Calculated properties

FeCu2Zn (P4/mmm) | DFT-r2SCAN (remark: doubtful: the run may have ended in a false, metastable or unconverged electronic or spin state) | magnetization M 0.00 Bohr magnetons per atom